First-principles data

Within r2SCAN+rVV10, Ti₃VCr₂N₆ (C2/m) (remark: doubtful: the reference from which the result counts may be unsound) is found to have a ΔH_mix relative to TiCrN₂ (R3̄m) and TiVN₂ (R3̄m) of 10.51 meV per atom.